Simulation summary

Compound; System; Functional; Remark; Br 3d5/2 core ionization energy (relative to the vacuum level of the surface with no adsorbate, calibrated using one experimental peak) [eV]
amorphous Si₃N₄ surface with 4.3 NH₂ and 4.3 NH groups per nm²; "Br atom (no bond to the surface; accepting 3 H bonds from N) of reacted HBr (split into Br (with no bond to the surface) and H (on N)), coverage 0.86 per nm²"; PBEsol ΔSCF on r2SCAN+rVV10 geometries; "its lab check passed, but had no case like this; one small patch, and a learned potential made the glass; the surface is metastable, as it has a lower form; other products may be lower"; 71.49